First-principles data

* α-cristobalite SiO2(101) slab bearing 4.9 single silanols (≡Si-OH) per square nanometer of surface, band of the Si-O stretch of OH bonded to Si (the lower in wavenumber of 2 such; one mode per cell) at the reacting site after the step O-Ru(EtCp)* + N2H4 → O-Ru(NHNH2)* + EtCpH (earlier: Ru(EtCp)(dmpd) binds at O-H and loses dmpd as Hdmpd; dmpd = 2,4-dimethylpentadienyl), 1.6 nm² cell: rev-vdW-DF2 (remark: not checked against measurements; the product may have lower forms) infrared intensity (per cell, field normal to the surface) 34 km/mol